Computed values

With r2SCAN, we obtain for Zr substituting for Ta at the unstable stacking fault for 1/2[1-11] slip on (110) in elemental tantalum (Im-3m, cubic) (remark: not checked against measurements) a segregation energy at the site closest to the fault plane (negative = bound) of -0.283 eV and a change in fault energy per 1% of sites, estimated for a dilute random solid solution of -11.5 mJ/m². With PBEsol, we obtain for the band of the N-H stretch of weakly hydrogen-bonded NH bonded to Hf and Si (one mode per cell) at the reacting site after the step N-Hf(NH2)(NMe2)2* + NH3 → N-Hf(NH2)2(NMe2)* + HNMe2 (earlier: Hf(NMe2)4 binds at N-H and loses NMe2 as HNMe2, then NH3 replaces the grafted group's NMe2 with NH2, releasing HNMe2) on β-Si3N4(0001) (NH2: 6.0 nm⁻², NH: 6.0 nm⁻²) (1.5 nm² per periodic cell) (remark: another conformer than in r2SCAN+rVV10; the product may have lower forms) an avg. bond length (stretching bonds) of 1.024 Å. With rev-vdW-DF2, we obtain for the reaction Mo(Cp)* → Mo(cyclo[CCHCHCHCH])* + H* on Si-terminated Mo5Si3(110) a C-H separation at the saddle point for the dissociating bond of 1.54 Å, an imaginary frequency of the transition state (magnitude, rigid slab) of 866 cm-1, a net QTAIM charge on the adsorbate in the transition state of -0.15 e and a ZPE correction to the forward barrier of -0.17 eV. Calculations on the reaction MoCl4* → MoCl3* + Cl* (further dissociation; following MoCl5 → MoCl4* + Cl*; the grafted Mo is bonded to three Rh of the surface) on bare Rh(111) (0.99 nm² cell) with r2SCAN+rVV10 (remark: r2SCAN+rVV10's magnetism here may be an artefact) yield a ZPE correction to E_a of -0.01 eV and a change in zero-point energy on reaction of -0.01 eV. Calculations on C on Si's site next to Sn on Si's site in alpha-quartz SiO2 (P3221) (in its lowest form at each charge) with DD-r2SCAN (remark: not checked against measurements) yield a relaxation volume ΔV_rel of the 0 charge state of -14.9 Å^3, a dE_f/dε for biaxial strain in the (001) plane, tension positive, q = 0 of 57 meV/%, a strain derivative of the defect formation energy for uniaxial stress along [100] (tensile strain positive), charge state 0, minimum over defect orientations of -20 meV/% and a strain sensitivity of the defect formation energy under [100] uniaxial tensile stress, signed maximum over orientations (q = 0) of 80 meV/%. With HSE06 on r2SCAN geometries, we obtain for wurtzite CdSe (P63mc) with an I-for-Se substitution level of 2.78%, 4.9×10²⁰ per cm³ (regular array of uncharged dopant atoms, r2SCAN+rVV10-optimized cell of the undoped host, spin-orbit effects omitted) (remark: this method missed its lab check) a rigid-band optical mass m*_opt along c of the undoped crystal at matched electron density of 0.294 m₀ and a m_opt,⊥c (undoped host, RBA, matched electron concentration) of 0.326 m₀. Calculations on a Si atom (in C6H16NSi; bonded to 2 H and N, and to N of the surface) of reacted SiH3(NiPr2) (split into C6H16NSi (on Ga and N) and H (on Ga)) on clean GaN(10-10) slab (surface coverage 1.01 nm⁻²) with HSE06 ΔSCF on r2SCAN+rVV10 geometries (remark: its lab check passed, but had no case like this; other products may be lower) yield a Si 2p3/2 core-level binding energy (CLBE, from the surface's pre-adsorption vacuum level, aligned to one measured peak) of 106.30 eV. With r2SCAN on HSE06 geometries, we obtain for interstitial Ir (Ir_i) in monoclinic hafnium dioxide (charge 0, spin 1/2, about C1 symmetry, nucleus: Hf with 7 O at 2.09 to 2.27 Å and 1 Ir at 2.55 Å, 2.55 Å from the atom with the most spin) (remark: hardly checked against measurements for such a metal; this charge is never the stable one; the isotropic part lacks core polarization) an isotropic hyperfine coupling constant of ¹⁷⁷Hf of 24.8 MHz and a ¹⁷⁷Hf anisotropic hyperfine parameter b (A∥ = a + 2b) of 4.95 MHz. Calculations on a Ti-for-Si substitution neighboring interstitial N (Ti_Si–N_i) in 4H-carborundum (4H polytype, charge +2, spin 1/2, on the quasi-cubic site of Si, about Cs symmetry, nucleus: Ti with 5 C at 1.96 to 2.79 Å, 1 N at 2.15 Å and 2 Si at 2.64 Å, part of the defect, 2.15 Å from the atom with the most spin) with DD-PBE0 on HSE06 geometries (remark: not checked against measurements) yield a ⁴⁷Ti quadrupolar coupling constant of 58.3 MHz. With PBE0-D3(BJ)/SMD//B3LYP-D4, we obtain for the aqueous cleavage of the Si-Si bond of SiF-Si at a corner of a ten-atom cage cut from silicon and capped with H, as on a (111) face (a cluster model of silicon) by HF with H3O⁺ (associative mechanism, not the lowest pathway located, 3 additional explicit waters, preformed etchant complex at 1 mol/L) (remark: this method missed its lab check; rough, as a constrained structure stands in for a saddle) a largest free energy barrier at 25 °C measured from the reactants or any preceding minimum of 135.2 kJ mol⁻¹. With PBEsol, we obtain for a kink in the [011]-directed step bounding the (100) terrace of aluminium (Fm-3m, cubic) (modeled as a stepped and kinked (11 -2 1) surface, not reconstructed, inter-kink distance = 8.5 Å, terrace width = 10.4 Å) (remark: the same calculation in r2SCAN+rVV10 missed its lab check; not converged with the slab's thickness or the k-mesh) a kink energy of 126 meV, an average thermal kink spacing estimated at 25 °C for non-interacting kinks of 20 nm, an average thermal kink spacing estimated at 200 °C for non-interacting kinks of 3.4 nm and an average thermal kink spacing estimated at 400 °C for non-interacting kinks of 1.5 nm. With RPBE on r2SCAN+rVV10 geometries, we obtain for a shorted metal-ferroelectric-metal structure of Pca2_1 HfO2(001) with Ti-terminated TiN(111) as top and bottom electrodes (8 cation planes thick, rock-salt TiN strained to fit the film, abrupt single-domain model, polarization counted from cubic fluorite, with 1/2 O added for each outermost cation at its top interface) (remark: not checked against measurements) a ferroelectric modulation of the two-interface mean electron barrier (P↑ minus P↓) of -0.16 eV and an up-polarity energy with respect to down polarity of 0.11 J m-2. Calculations on W-doped 2H-MoS2 (P63/mmc) with 4.17% of Mo sites substituted (7.7×10²⁰ cm⁻³) (bulk layered compound, periodic impurities in the neutral charge state, lattice vectors from r2SCAN+rVV10 before doping, SOC off) with HSE06 on r2SCAN+rVV10 geometries (remark: this method missed its lab check) yield a theoretical bandgap shift upon doping, measured between the host-like band edges of 0.001 eV. Calculations on the reaction Ga(CH3)3(g) + NH2* → NH(Ga(CH3)2)* + CH4(g) (exchange with a surface group; the two bonds swap partners) at a surface In atom on H-terminated InN(0001) apart from the reaction site (H-covered to 0.75 monolayer, next to an H-covered In, 1.30 nm² periodic surface cell) with rev-vdW-DF2//r2SCAN+rVV10 (remark: not checked against measurements; other bonds change too; the surface rearranged as it relaxed) yield a forward barrier from the beginning of the reaction path of 1.99 eV, a relative energy of the transition state (zero = separated reactants) of 0.61 eV and an energy barrier of the reverse surface reaction, from adsorbed products of 1.32 eV. Calculations on the aqueous speciation reaction [Zr(OH)4(H2O)2] + C7H6O3 = [Zr(C7H5O3)(OH)3(H2O)2] + H2O (ligand, in any protonation state: salicylate) with LC-ωPBE-D3(BJ)/SMD//B3LYP-D4 with no outer waters (remark: not checked against measurements, and ωB97M-V/SMD's mean absolute error on binding constants is 9.3 log units) yield a logarithm of the equilibrium constant (log_10 K) at 25 °C of 6.6. Calculations on an O atom (bonded to 1 In and 2 Ga; 3.80 Å from the defect) at an O vacancy holding one H (charge +1; as H on metal; the missing O was bonded to 1 In and 2 Ga; nearest metals Ga at 1.6 Å, In at 2.1 Å, Ga at 2.1 Å, In at 3.5 Å and Ga at 3.7 Å) in a-In-Ga-O (cation ratio In:Ga = 1:1) with r2SCAN (remark: not checked against measurements; a learned potential made the glass; without the cell's charged background, about 0.2 eV higher per unit of positive charge; with the core hole its sign may differ) yield an O 1s binding energy shift in the initial-state approximation, relative to the O mean in the pristine film of 0.30 eV and an initial-state O 1s core-level binding energy shift relative to the same atom in the defect-free structure of 0.56 eV.